DFT results

CdGeTeO6 (P312), (11-20) surface, 7.6 Å film; HSE06; surface energy σ 1.37 J/m^2
(010) CdZn3S3Te surface (Cm), 9.9 Å film; BEEF-vdW (remark: doubtful: it includes the strain energy of another functional's geometry); surface energy σ 0.17 J/m^2